When a sheet of ordered In0.5Ga0.5Te is calculated with r²SCAN+D4 (remark: doubtful), the EA is 3.90 eV.
When a sheet of CdTeMoO6 (+1.5% biaxial strain in its plane) is calculated with LDA, the EA is 4.91 eV.
We ran PBEsol on a sheet of bismuth telluride and found that its EA is 4.47 eV.
When a sheet of MoSeTe is calculated with LAK (remark: doubtful), the EA is 3.34 eV.
We ran HSE06 on a sheet of SnPbSSe (remark: doubtful) and found that its EA is 2.39 eV.
When a sheet of BiSb3Te6 (+0.5% biaxial strain in its plane) is calculated with PBE+D3(BJ), the EA is 4.37 eV.
When a sheet of SnSb2S2Te2 (+1% biaxial strain in its plane) is calculated with PBEsol (remark: doubtful), the EA is 4.27 eV.
We ran PBE on a sheet of GeNBr and found that its EA is 4.95 eV.
When a sheet of BePTe3 is calculated with r²SCAN+D4, the EA is 4.48 eV.
When a sheet of bismuth selenide is calculated with PBEsol, the EA is 5.00 eV.
When a sheet of GeCrTe3 is calculated with HSE03, the EA is 4.42 eV.
When a sheet of WSSe is calculated with LDA (remark: doubtful), the EA is 4.16 eV.